## Al1 Ga2 Ta1 (I-4m2)
PBEsol+SOC results
phonon-limited resistivity at 300 K: 31 μΩ cm

## Au1 In1 La1 (P-62m)
DFT-r2SCAN results
phonon-limited resistivity at 300 K: 46 μΩ cm

## O1 Sc1 Zr3 (Pm-3m)
DFT-r2SCAN results
phonon-limited resistivity at 300 K: 50 μΩ cm

## Li2IrSi3 (P63/mmc)
DFT-r2SCAN results
phonon-limited resistivity at 300 K: 32 μΩ cm

## Mg1 Rh1 Ti1 (P4/nmm)
DFT-r2SCAN results
phonon-limited resistivity at 300 K: 26 μΩ cm

## Ca1 Ga2 Si2 Sr1 (P63/mmc)
DFT-r2SCAN results
phonon-limited resistivity at 300 K: 110 μΩ cm

## Cu3Ag (Pmma)
DFT-r2SCAN results
phonon-limited resistivity at 300 K: 2 μΩ cm

## Au2 La1 Si2 (I4/mmm)
DFT-r2SCAN results
phonon-limited resistivity at 300 K: 18 μΩ cm